harmonic transition-state theory on RPBE//rev-vdW-DF2 predicts that the reaction Ni(iPr-dad)* → Ni* + iPr-dad* on Si-terminated NiSi2(111) (iPr-dad: 1,4-diisopropyl-1,4-diazabutadiene) (remark: the saddle has no imaginary mode on a rigid slab; the barrier may be too low, as DFT didn't follow the whole path) has a log10 k$_f$(200 °C) in s⁻¹ of 7.9, a log10 k$_f$(300 °C) in s⁻¹ of 8.7, a log10 k$_f$(400 °C) in s⁻¹ of 9.3 and a log10 of the reverse rate constant in s⁻¹ at 300 °C, per site at unit coverages of 3.2.

HSE06 ΔSCF on r2SCAN+rVV10 geometries predicts that a Si atom (bonded to 2 H and 2 N) of gaseous bis(dimethylamino)silane (SiH2(NMe2)2) (free molecule) has an E$_B$(Si 2p3/2) (E$_{vac}$ = 0, calibrated to one experimental line) of 106.38 eV and a Si 2p3/2 CLS relative to Si coordinated to 4 H in an isolated SiH$_4$ molecule of -0.72 eV.